Simulation summary

When triclinic O7Pb4Rb2 in P-1 is calculated with G0W0 from r2SCAN (with r2SCAN's spin-orbit coupling added), the calculated Eg,dir − Eg (G0W0+SOC) is 0.12 eV. When NaInTe2 in I4/mcm is calculated with G0W0 from r2SCAN (with r2SCAN's spin-orbit coupling added), the calculated Eg,dir − Eg (G0W0+SOC) is 0.27 eV.